Computed values

Within HSE06 hybrid DFT, ordered Mg0.5Zn0.5O (P-4m2) is found to have a formation energy of -2.11 eV/atom.
the (10-10) GaCu2Zr surface (P63/mmc) (10.8 Å film) was studied in r2SCAN meta-GGA, where its mean distance to the nearest neighbour equals 2.520 Å, its distance between the film's outermost nuclei equals 9.293 Å and its shortest distance between two atoms equals 2.413 Å.
The Mn_Ni defect (next to 8 Ni and 4 Pt) in Ni12Pt3Fe (Fmmm) (1 in 24) was studied in r2SCAN meta-GGA, where its lattice constant a equals 7.236 Å, its lattice constant b equals 7.238 Å, its lattice constant c equals 14.38 Å, its mean distance from the doped site to its 12 nearest neighbours equals 2.596 Å and its change in volume per atom equals 0.836 %.
The neutral V_Cu defect (4-fold site) in Cu3AgLa2As4 (P-4m2) (30-atom cell, from the pure elements) was studied in HSE06 hybrid DFT (remark: doubtful: it includes the strain energy of another functional's geometry), where its formation energy equals 0.07 eV.